Cu2HgSiSe4 (space group I-42m), (112) surface, ending in 2 Se over Se, from the bulk band edges by r2SCAN → ionization potential (IP) 5.23 eV
MgNb2O4 (space group Pbcm), (110) surface, ending in 2 Nb over 3 O, from the bulk band edges by r2SCAN → ionization potential (IP) 4.21 eV
(01-12) alpha-Cr2O3 surface, terminated by O over Cr, from the bulk band edges by r²SCAN+U → ionization potential (IP) 5.82 eV
(1-10) ZrNa2Ge2O7 surface (space group P-1, no. 2), terminated by O over O and Na, from the bulk band edges by HSE06 → ionization potential (IP) 7.59 eV
(110) BeAg2GeS4 surface (space group I-4, no. 82), terminated by a half layer of AgBe over S, from the bulk band edges by r2SCAN → ionization potential (IP) 5.98 eV
(010) Ta3LaSr2O11 surface (space group Immm, no. 71), terminated by a half layer of O over a half layer of O and Sr2LaTa3O3, from the bulk band edges by HSE06 → ionization potential (IP) 8.14 eV
(01-12) CdK4Cl6 surface (space group R-3c, no. 167), terminated by Cl over K, from the bulk band edges by HSE06 → ionization potential (IP) 8.37 eV
CsNiF3 (space group R-3m), (10-11) surface, ending in half a plane of CsF over Cs, from the bulk band edges by HSE06 → ionization potential (IP) 6.69 eV